Computed values

1. interstitial Ni in amorphous SrTiO3, charge +2, mean over cells: HSE06 on r2SCAN geometries (remark: not checked against measurements; a learned potential made the glass) barrier to migrate 10 Å from its lowest site 2.20 eV
2. OH-terminated α-cristobalite SiO2(101) with 4.9 OH nm⁻² as single silanols, reaction O-H* + SnBr4 → O-SnBr3* + HBr (first ligand exchange), 1.63 nm² cell: r2SCAN+rVV10 (remark: not checked against measurements) adsorption energy before reaction (negative if bound) -0.60 eV, reaction energy (from the separated reactants to the separated products) 0.49 eV, reaction energy (from the separated reactants to the separated products, at the best site found) 0.39 eV, reaction energy (from the separated reactants to the adsorbed products, before desorption) -0.03 eV, desorption energy of the gaseous product 0.52 eV
3. gas-phase transition state of Ti(CH3)Cl3 + SiH3N(CH3)2 -> Ti(N(CH3)2)Cl3 + SiH3CH3 (ligand exchange), singlet path: ωB97X-D3(BJ) magnitude of the imaginary frequency 283 cm-1, Ti-Si distance (additional bond between the two reactants) 2.59 Å, Ti-Si Mayer bond order (additional bond between the two reactants) 0.38, Ti-H distance (additional bond between the two reactants) 2.03 Å, Ti-H Mayer bond order (additional bond between the two reactants) 0.26, total Hirshfeld charge on the first reactant's atoms -0.10 e
4. a shorted capacitor of wurtzite Zn0.67Mg0.33O (0001) between Rh-ended RhAl(001) electrodes, 8 cation planes thick, ordered alloy with zigzag chains of the rarer cation, CsCl-type RhAl strained to fit the film, abrupt single-domain model, planes counted from the interface that the polarization points away from: r2SCAN+rVV10 (remark: not checked against measurements; the electrode is strained by up to 5.8%) out-of-plane polar cation-anion offset in cation plane 1 0.56 Å, out-of-plane polar cation-anion offset in cation plane 2 0.61 Å, out-of-plane polar cation-anion offset in cation plane 3 0.61 Å, out-of-plane polar cation-anion offset in cation plane 4 0.61 Å, out-of-plane polar cation-anion offset in cation plane 5 0.61 Å, out-of-plane polar cation-anion offset in cation plane 6 0.61 Å
5. layered hexagonal (held flat) GaN with Zn on 8.33% of the cation sites and Zr on 8.33% of the cation sites, clamped to the wurtzite phase's (0001) plane at 0% biaxial strain, one quasi-random Ga40Zn4Zr4N48 cell: LDA (remark: not checked against measurements) energy relative to the wurtzite film 444.8 meV per formula unit
6. a-InGaZnO (In:Ga:Zn = 1:2:1), O atom (neighbours Ga at 1.80 Å (which has 4 O), Zn at 1.91 Å (4 O), Ga at 1.97 Å (4 O); 2.47 Å from the defect) at interstitial H (charge -1; as H on metal; nearest metals Ga at 1.6 Å, Zn at 2.1 Å, In at 2.8 Å, Zn at 3.0 Å and Zn at 3.2 Å): LAK ΔSCF on r2SCAN geometries (remark: not checked against measurements; a learned potential made the glass; usually not the lowest form at this charge; without the cell's charged background, about 0.2 eV higher per unit of positive charge) core-level O 1s binding-energy shift (relative to its element's mean in the defect-free film) -0.22 eV
7. hydroxylated (-111) face of monoclinic-phase ZrO2 bearing 4.5 bridging OH groups per square nanometer, O atom (in C9H17N2O3Zr; bonded to H and O; accepting an H bond from O, donating an H bond to O) of the adsorbed product of the step O-Zr(C5H5)(NMe2)2* + O3 → O-Zr(C5H5)(NMe2)(NMeCH2-OOOH)* (earlier: ZrCp(NMe2)3 binds at O-H and loses NMe2 as HNMe2), coverage 0.75 per nm²: r2SCAN ΔSCF on r2SCAN+rVV10 geometries (remark: not checked against measurements; the product may have lower forms; less sure, as electrons probably drifted into a level that the hole pulls down) core-level O 1s binding-energy shift (relative to O bonded to O in gaseous O3) -3.36 eV, final-state (screening) part of the O 1s shift (relative to O bonded to O in gaseous O3) -2.22 eV
8. aniline adsorbed on bare GaAs(110), coverage 0.74 per nm², intact: r2SCAN+rVV10 largest change in C-C bond length on adsorption -0.010 Å
9. ceria (CeO2), Ir-for-Ce substitution (Ir(Ce)): G0W0@r2SCAN + r2SCAN relaxation energies (remark: spin-orbit coupling matters here, and is left out; less sure for a partly filled d or f shell; r2SCAN misplaces the host's 4f levels; a charge may not be stable; the host's gap may be too narrow; not converged with the cell's size; not checked against measurements) transition level above valence band (+2/+1) 0.89 eV
10. the reaction CH3CH2I* → CH3CHI* + H* on Rh(111) precovered with 3.0 CH2CHCH2 per nm², 1.01 nm² cell: RPBE//rev-vdW-DF2 (remark: the barrier may be too high, as the path starts above the reactants' lowest state; any barrier to entering the layer is left out) energy of the transition state relative to the gas-phase reactant 1.76 eV
11. zinc-blende GaSb (space group F-43m), Ag on Ga's site: HSE06 distance from the Ag atom to its nearest neighbour, Sb (charge 0) 2.63 Å, displacement of the Ag atom from the lattice site (charge 0) 0.06 Å, distance from the Ag atom to its nearest neighbour, Sb (charge -1) 2.63 Å, displacement of the Ag atom from the lattice site (charge -1) 0.02 Å
12. zinc-blende GaP (space group F-43m), Zn–Zn complex (Zn(Ga)–Zn(Ga)), charge -1, spin 1/2, about C2v symmetry, nucleus: P with 3 Ga at 2.34 to 2.36 Å and 1 Zn at 2.39 Å, 3.82 Å from the atom with the most spin, mean of 2 alike: r2SCAN on HSE06 geometries (remark: probably depends on the cell's size; the isotropic part lacks core polarization) isotropic ³¹P hyperfine coupling a 63.7 MHz, axial ³¹P hyperfine coupling b (A∥ = a + 2b) 31.7 MHz
13. hexagonal La2O3, Co-for-La substitution (Co(La)), net spin 4 μB at charge 0 and 3 μB at charge -1: HSE06 (remark: the host also self-traps holes; such barriers missed their lab check, and real ones can be far lower) Marcus capture barrier (hole capture at charge -1) 0.13 eV
14. HfSiO4 (space group I41/amd), Y on Hf's site next to interstitial H, charge -1, spin 1/2, about C1 symmetry, nucleus: O with 1 Si at 1.64 Å and 2 Hf at 2.12 to 2.28 Å, 2.02 Å from the atom with the most spin: r2SCAN on HSE06 geometries (remark: this charge is never the stable one; in a test radical the isotropic part was over 25% off the all-electron value) isotropic ¹⁷O hyperfine coupling a -40.8 MHz, axial ¹⁷O hyperfine coupling b (A∥ = a + 2b) -13.9 MHz
15. aqueous cleavage of the Si-Sb bond of SiH2(OH)-SbH2 (a cluster model of antimony-doped silicon) by F⁻ with NH4⁺, 3 further explicit waters, etchant at 1 mol/L, its parts already together, associative path: r2SCAN-D4/SMD//B3LYP-D4 (remark: this method missed its lab check; the change with temperature is unreliable; the vibrations don't confirm a saddle) log10 of the Eyring rate per bond in s⁻¹ (80 °C, 1 mol/L of preassociated etchant) 5.3
16. reaction SiN(CH3)2* → N(CH3)2* + Si* on Sc/Si-terminated ScSi(010) (axes c < a < b): rev-vdW-DF2 (remark: this method missed its lab check) activation barrier from the adsorbed reactant 0.35 eV